First-principles data

Within GGA-PBEsol, ZrTi3O8 in C222 is found to have an average bond length from Zr to its 6 closest atoms of 2.065 Å.